## Mo2NiCuAl6 in Amm2
PET-OMat-S (machine-learned potential) results
Hill-averaged shear modulus GH: 47.24 GPa
polycrystalline Young's modulus (Hill): 126.4 GPa
Poisson's ratio (Voigt–Reuss–Hill average): 0.338
isotropic aggregate VP: 5.913 km/s
polycrystalline shear wave velocity: 2.927 km/s
Debye temperature from elastic constants: 402.7 K